Calculated properties

| compound | space group | case | theory | result |
|---|---|---|---|---|
| GdBiO3 | Cm | (010) surface, ending in Gd over 2 O | r2SCAN | local moment on the gadolinium atoms nearest the surface 6.75 μ_B |
| Sr6MnIn(BO3)6 | P-1 | (1-12) surface, ending in O over O, 2 O, B and Sr | r2SCAN+U | local moment on the manganese atoms nearest the surface 3.08 μ_B |
| MnCo2 | Cmcm | (001) surface, ending in MnCo2 over MnCo2 | r2SCAN | local moment on the manganese atoms nearest the surface 3.76 μ_B; local moment on the cobalt atoms nearest the surface 1.98 μ_B |
| CaCr(PO4)2 | No. 12 | (1 0 0) surface, O termination above O | r2SCAN | local moment on the chromium atoms nearest the surface 2.23 μ_B |
| EuCuP | P63/mmc | (10-11) surface, ending in half a plane of Eu over Cu | r2SCAN | local moment on the europium atoms nearest the surface 6.89 μ_B |
| tapiolite FeTa2O6 | - | (1 1 0) surface, 2 O termination above O | r2SCAN+U | local moment on the iron atoms nearest the surface 3.36 μ_B |
| NaSr2OsO6 | No. 14 | (0 1 0) surface, O termination above O | r2SCAN | local moment on the osmium atoms nearest the surface 0.26 μ_B |
| RbCeTe2 | No. 166 | (10-14) surface, Te termination above RbCe | r2SCAN+rVV10 | local moment on the cerium atoms nearest the surface 1.05 μ_B |
| Ag2AlF6 | P21/c | (010) surface, ending in half a plane of F over F, F, Ag, Al, Ag, F, F, 2 F and F | r2SCAN | local moment on the silver atoms nearest the surface 0.22 μ_B |
| Ba2InIrO6 | No. 225 | (1 1 1) surface, half a plane of In termination above BaO3 | r2SCAN | local moment on the iridium atoms nearest the surface 1.01 μ_B |
| MgZnMnF6 | No. 163 | (10-12) surface, 2 F termination above 2 F and MgZn | r2SCAN+U | local moment on the manganese atoms nearest the surface 4.15 μ_B |
| SrMnSeO6 | No. 149 | (0001) surface, half a plane of Sr termination above 3 O | r2SCAN+U | local moment on the manganese atoms nearest the surface 2.55 μ_B |
| Cu(SCN)2 | No. 2 | (0 0 1) surface, S termination above C | r2SCAN+rVV10 | local moment on the copper atoms nearest the surface 0.48 μ_B |
| CaMn4Si5O15 | P-1 | (1-11) surface, ending in O over Mn (out of MnSiO2), O (out of MnO), Mn (out of MnO), SiO2 (out of MnSiO2), O and O | r2SCAN+U | local moment on the manganese atoms nearest the surface 3.99 μ_B |
| monoclinic wolframite-type CuWO4 | P2/c | (011) surface, ending in O over Cu | r2SCAN | local moment on the copper atoms nearest the surface 0.63 μ_B |
| GeVTe6 | No. 12 | (1 0 0) surface, 2 Te termination above 2 Te and Te | r2SCAN+rVV10 | local moment on the vanadium atoms nearest the surface 1.42 μ_B |